Computed values

1. ScNiPt₂ [P4/mmm, No. 123]: r2SCAN meta-GGA states at the Fermi level 0.51 per eV per atom
2. Ba₂RhIrN₂ [Pmmm, No. 47]: r2SCAN meta-GGA states at the Fermi level 0.35 per eV per atom
3. Y₂NiGa₈ [P4/mmm, No. 123]: r2SCAN meta-GGA states at the Fermi level 0.32 per eV per atom
4. TaP [P6̄m2, No. 187]: r2SCAN meta-GGA states at the Fermi level 0.14 per eV per atom
5. LaHfBi₃ [Pbcm, No. 57]: r²SCAN+rVV10 states at the Fermi level 0.40 per eV per atom
6. Sr3Ca4Mg [P4/mmm]: r2SCAN meta-GGA states at the Fermi level 1.13 per eV per atom
7. NpPuS₃ [Pnma, No. 62]: r2SCAN meta-GGA states at the Fermi level 0.060 per eV per atom
8. Ni₃Pd₂Se₈ [C2/m, No. 12]: r2SCAN meta-GGA states at the Fermi level 0.48 per eV per atom
9. Ba₃Ni(CN)₃ [P6₃/m, No. 176]: r2SCAN meta-GGA states at the Fermi level 0.20 per eV per atom
10. BaCu2In3 [P6/mmm]: r2SCAN meta-GGA states at the Fermi level 0.35 per eV per atom
11. Mn₂RhS₄ [Imma, No. 74]: r2SCAN meta-GGA states at the Fermi level 0.19 per eV per atom
12. UCrB4 [Pbam]: r2SCAN meta-GGA states at the Fermi level 0.42 per eV per atom